DFT results

When the (010) surface of ZnAg2SiS4 (Pmn21, #31) (13.8 Å film) is calculated with optB88-vdW, the electron affinity (EA) is 3.61 eV.

When the (110) surface of CuBe (Pm-3m, #221) (20.7 Å film) is calculated with DFT-r2SCAN, the mean NN distance is 2.301 Å and the separation of the film's two opposite outermost atomic planes is 18.84 Å.

We ran r2SCAN+D3(BJ) on Se substituting for Te (3-fold site) in hexagonal Sb2Te (P-3m1) (8.33% Se) and found that its cell length a is 4.295 Å, its lattice parameter c is 17.75 Å, its mean dopant–neighbour distance over the 3 closest atoms is 2.824 Å and its volume change per atom is -0.679 %.

When the (10-10) surface of Y3Sb2S (P-3m1, #164) (14.4 Å film) is calculated with DFT-HSE06 (remark: doubtful), the electronic DOS in a window of about ±0.2 eV centered on the Fermi energy is 0.333 states/eV per atom.

We ran DFT-PBEsol on In5PAs3Sb (Imm2, #44) and found that its Voigt–Reuss–Hill shear modulus is 25.42 GPa, its VRH Young's modulus is 65.98 GPa, its Voigt-Reuss-Hill Poisson ratio ν_VRH is 0.298, its Vickers hardness predicted by an empirical model is 3.839 GPa, its longitudinal wave velocity of the polycrystalline aggregate is 4.013 km/s and its transverse acoustic velocity vT in polycrystalline form is 2.153 km/s.

When the (11-20) surface of Ru2PtNi (R3m) (8.0 Å film) is calculated with SevenNet-0 (machine-learned potential), the surface energy γ is 2.39 J/m².

We ran DFT-r2SCAN on a Sn substitutional on Zr in a sheet of PtZrSSe3 (1 in 6) (remark: doubtful) and found that its VBM depth below vacuum is 5.83 eV.

We ran PBEsol+DMFT on a neutral O vacancy in molybdenum oxytrichloride (MoOCl3) (C2, #5) (30-atom cell) and found that its maximum long-time d-shell magnetic moment in the paramagnetic phase is 2.164 Bohr magnetons and its largest instantaneous d-shell magnetic moment is 2.547 Bohr magnetons.

We ran DFT-PBEsol on the (100) surface of RuIr2Co (I4/mmm) (7.5 Å film) (remark: doubtful) and found that its calculated band gap is 0.00 eV.

When Ta2AgNaN4 (I-4, #82) is calculated with PET-OMAD-S (machine-learned potential), the transverse acoustic velocity vT in polycrystalline form is 2.101 km/s and the Debye temperature from elastic wave velocities is 286.6 K.

We ran DFT-HSE06 on a (001) film of Ni4ZnO5 (about 7 Å thick ({110} on the underlying cubic axes), with Fe for the outermost Ni) (remark: doubtful) and found that its electron affinity (EA) is 3.36 eV.

We ran SOGGA on the (11-20) surface of NbTa2SiC4 (P3m1, #156) (8.2 Å film) and found that its electronic DOS in a window of about ±0.2 eV centered on the Fermi energy is 0.427 states/eV per atom.

We ran DFT-HSE06 on the (11-20) surface of AlPtSr2 (R3m, #160) (4.3 Å film) (remark: doubtful) and found that its electronic DOS in a window of about ±0.2 eV centered on the Fermi energy is 0.455 states/eV per atom.

We ran DFT (LDA) on a neutral In vacancy (site 2 of 2) in In2CuSe3Cl (P1, #1) (35-atom cell, from the pure elements) (remark: doubtful: it includes the strain energy of another functional's geometry) and found that its E_form is 2.59 eV.

We ran WC on the (101) surface of Ba3Lu2O6 (I4/mmm) (4.2 Å film) and found that its VBM depth below vacuum is 3.73 eV.

When the (11-20) surface of SnAg3Mg4 (R-3m, #166) (11.8 Å film) is calculated with r2SCAN+D3(BJ)-ATM+SOC, the work function φ is 3.98 eV.

When a neutral V vacancy in ZrTaV4 (F-43m) (24-atom cell) is calculated with DFT-PBEsol, the electronic DOS in a window of about ±0.4 eV centered on the Fermi energy is 1.373 states/eV per atom.

We ran DFT-r2SCAN on a neutral H interstitial defect in In4AsSb3 (Pmm2, #25) (32-atom cell) and found that its calculated electronic gap between occupied and empty levels is 0.000 eV.

We ran HSE06+D3(BJ) on As substituting for S (site 6 of 8) in TiSn3S8 (P3m1) (1 in 24) and found that its calculated electronic gap between occupied and empty levels is 0.000 eV.

When a Sn substitutional on Ta in 1T-tantalum disulfide (1 in 18) is calculated with HSE06+D3(BJ) (remark: doubtful: the cells may differ in a second way, such as a distortion that only some of them made, so their differences needn't come from the stated change), the electronic DOS in a window of about ±0.4 eV centered on the Fermi energy is 0.316 states/eV per atom.

When Ga5InSr5 (P-6m2, #187) is calculated with DFT-r2SCAN, the cell length a is 5.836 Å and the lattice parameter c is 10.48 Å.

We ran DFT-r2SCAN on the (100) surface of ZnAuMg2Ba (I4mm, #107) (9.0 Å film) and found that its mean NN distance is 2.843 Å, its separation of the film's two opposite outermost atomic planes is 6.869 Å and its minimum distance between any two atoms is 2.577 Å.

We ran DFT-r2SCAN on the (100) surface of InNi2Sc2 (P4/mbm, #127) (7.1 Å film) (remark: doubtful) and found that its electronic DOS in a window of about ±0.2 eV centered on the Fermi energy is 0.655 states/eV per atom.

We ran DFT-r2SCAN on GaAl2InP3Sb (Pm, #6) and found that its theoretical density is 3.960 g/cm3, its mean NN distance is 2.427 Å, its cell length a is 7.025 Å, its lattice parameter b is 4.068 Å, its lattice parameter c is 7.053 Å and its interaxial angle β in the conventional cell is 109.5 degrees.